Calculated properties

| Compound | Case | Functional | Remark | Result |
|---|---|---|---|---|
| c-silicon | hydrogen–tin complex (H_i–Sn_Si), total magnetization (μB): 0 for q = +1, 1 for q = 0, metastable minimum for q = +1 | hybrid DFT (HSE06) | one charge is never the lowest (negative U); such barriers missed their lab check, and real ones can be far lower | classical hole capture barrier at charge 0 from the configuration coordinate diagram 0.00 eV; Marcus barrier height for hole trapping at the defect with charge 0 0.00 eV |
| amorphous InGaZnO4 of low density (5.24 g/cm³) | O atom (bonded to 1 In and 2 Ga; 2.70 Å from the defect) at an O vacancy holding one H (charge +1; as H on metal; the missing O was bonded to 2 Ga and 1 Zn; nearest metals Ga at 1.9 Å, Zn at 2.7 Å, Ga at 3.1 Å, Zn at 3.2 Å and Ga at 3.3 Å) | LAK on r²SCAN geometries | such values missed their lab check; a learned potential made the glass | C_Q (e²qQ/h) of ¹⁷O 5.44 MHz |